crystal; symmetry; functional; remark; ΔE_mix vs. Pmm2 RuCo2Ni3Al6 and Pmm2 RuCo2Rh3Al6 [meV per atom]
Al6 Co2 Ni2 Rh1 Ru1; Pmm2; vdW-DF2; doubtful: it includes the strain energy of another functional's geometry; 0.931